Calculated properties

When Sc2Hf3Co3Cu2Sn2Sb3 in Imm2 is calculated with r2SCANh, the formation enthalpy is -0.59 eV atom⁻¹. We ran r2SCAN on HfV2O7 in P21/c and found that its ρ is 3.55 g/cm^3, its energy relative to competing phases is -42 meV per atom and its cohesive energy (E_coh) is 6.47 eV atom⁻¹. We ran r2SCAN on In2Mo4N3 in P-6m2 and found that its K_0 is 204 GPa. When Sc2Zr3In10Sn5 in F222 is calculated with r2SCAN, the ρ is 7.68 g/cm^3, the cohesive energy (E_coh) is 3.58 eV atom⁻¹ and the total density of states (TDOS) at E_F is 0.298 per eV per atom. We ran HSE06 on Al4PS3Cl3 in R-3m and found that its computed E_gap is 3.15 eV. We ran r2SCAN on Al7O9N in C2/m and found that its G is 107 GPa and its E-modulus is 273 GPa. We ran G0W0 with spin-orbit coupling on MgSc2Te4 in R-3m and found that its computed E_gap is 1.69 eV. When Ba3Cu2O5 in Immm is calculated with r2SCAN, the ρ is 6.33 g/cm^3, the energy relative to competing phases is 26 meV per atom and the cohesive energy (E_coh) is 4.84 eV atom⁻¹.